Ge2Sn2S3Se [Cm]
functional: DFT-PBEsol
average volume per atom: 22.1 Å^3/atom

Y4NO3 [Pm-3m]
functional: DFT-r2SCAN
average DOS within approximately ±0.2 eV of the Fermi level: 0.277 states/eV per atom